First-principles data

| crystal | space group | theory | formation energy from the elements [eV per atom] |
|---|---|---|---|
| In6ZnGeN8 | P-42m | r²SCAN+D3(BJ) | -0.13 |
| PbN3Cl | #11 | GGA-PBEsol | -0.13 |